{"formula": "La2TiAlSe6", "sg": "Fm-3m, No. 225", "xc": "r2SCAN", "volume [Å³ per atom]": 24.0}